Simulation summary

Compound & Method & Remark & Electronic dielectric constant & Static dielectric constant \\
\hline
amorphous germanium-arsenic-tellurium-selenium (34 at.% Ge, 10 at.% As, 26 at.% Te and 30 at.% Se) & r²SCAN+rVV10 & a learned potential made the glass & 10.8 & 17.3 \\